Simulation summary

When Ag at the Σ3 (111)[1-10] symmetric tilt grain boundary in bcc Mo (substituting for Mo, 2.91 solute atoms per nm²) is calculated with LAK + Landauer transport (remark: the same calculation in r2SCAN missed its lab check on pure metals' clean boundaries; may not be converged), the change in specific resistance relative to the clean grain boundary is 0.279 fΩ m², the specific resistance is 1.09 fΩ m², the mean reflection coefficient for electrons is 55.8 % and the Landauer G/A is 0.5136 ×10¹⁵ S/m².
We ran r²SCAN + Landauer transport on Si substituting for Ru at the Σ7 (321)[-111] symmetric tilt grain boundary in CsCl-type RuAl (1.0 solute atoms per nm²) (remark: this method missed its lab check on pure metals' clean boundaries; may not be converged) and found that its change in specific resistance relative to the clean grain boundary is 0.080 fΩ m², its specific resistance is 1.20 fΩ m², its mean reflection coefficient for electrons is 62.2 % and its Landauer G/A is 0.5174 ×10¹⁵ S/m².